Computed values

We ran r2SCAN+SOC on holes in Cs3HSe2O8 phase III (remark: The holes are so heavy that they may hop rather than move in bands, which the calculation assumes) and found that its Seebeck coefficient at 300 K (doping 1e+18 per cm³) is 783 μV/K, its Seebeck coefficient at 300 K (doping 1e+19 per cm³) is 584 μV/K, its Seebeck coefficient at 300 K (doping 1e+20 per cm³) is 386 μV/K and its Seebeck coefficient at 300 K (doping 1e+21 per cm³) is 190 μV/K.
We ran r2SCAN+SOC on electrons in hexagonal Ga2S3 (P61) and found that its Seebeck coefficient at 300 K (doping 1e+18 per cm³) is -334 μV/K, its Seebeck coefficient at 300 K (doping 1e+19 per cm³) is -152 μV/K, its Seebeck coefficient at 300 K (doping 1e+20 per cm³) is -51 μV/K and its Seebeck coefficient at 300 K (doping 1e+21 per cm³) is -44 μV/K.
When conduction-band electrons in SrAg2GeSe2S2 (No. 5) is calculated with HSE06+SOC, the Seebeck coefficient at 300 K (doping 1e+18 per cm³) is -316 μV/K, the Seebeck coefficient at 300 K (doping 1e+19 per cm³) is -142 μV/K and the Seebeck coefficient at 300 K (doping 1e+20 per cm³) is -63 μV/K.
We ran HSE06+SOC on holes in TaMoN (No. 129) and found that its Seebeck coefficient at 300 K (doping 1e+18 per cm³) is 2 μV/K, its Seebeck coefficient at 300 K (doping 1e+19 per cm³) is 2 μV/K, its Seebeck coefficient at 300 K (doping 1e+20 per cm³) is 2 μV/K and its Seebeck coefficient at 300 K (doping 1e+21 per cm³) is 0 μV/K.
We ran r2SCAN+SOC on holes in KInBr3 (No. 147) and found that its Seebeck coefficient at 300 K (doping 1e+18 per cm³) is 627 μV/K, its Seebeck coefficient at 300 K (doping 1e+19 per cm³) is 429 μV/K, its Seebeck coefficient at 300 K (doping 1e+20 per cm³) is 233 μV/K and its Seebeck coefficient at 300 K (doping 1e+21 per cm³) is 64 μV/K.
We ran HSE06+SOC on holes in wurtzite AlP (No. 186) and found that its Seebeck coefficient at 300 K (doping 1e+18 per cm³) is 527 μV/K, its Seebeck coefficient at 300 K (doping 1e+19 per cm³) is 333 μV/K, its Seebeck coefficient at 300 K (doping 1e+20 per cm³) is 158 μV/K and its Seebeck coefficient at 300 K (doping 1e+21 per cm³) is 53 μV/K.
We ran HSE06+SOC on electrons in SrCa(O2)2 (C2/m) and found that its Seebeck coefficient at 300 K (doping 1e+18 per cm³) is -607 μV/K, its Seebeck coefficient at 300 K (doping 1e+19 per cm³) is -409 μV/K, its Seebeck coefficient at 300 K (doping 1e+20 per cm³) is -220 μV/K and its Seebeck coefficient at 300 K (doping 1e+21 per cm³) is -66 μV/K.
We ran HSE06+SOC on holes in PtAsP (No. 198) and found that its Seebeck coefficient at 300 K (doping 1e+18 per cm³) is 492 μV/K, its Seebeck coefficient at 300 K (doping 1e+19 per cm³) is 299 μV/K, its Seebeck coefficient at 300 K (doping 1e+20 per cm³) is 140 μV/K and its Seebeck coefficient at 300 K (doping 1e+21 per cm³) is 40 μV/K.